Calculated properties

MACE-MPA-0 (machine-learned potential) predicts that CoAg [Cmmm] has a lowest optical-branch frequency at the BZ center (negative for an imaginary mode) of -57.08 cm-1.

PBE0@PBE gives AlInGa4As6 [Cm] (ε_biax = +1.2% in the (001) plane) a theoretical VBM–CBM gap of 1.70 eV.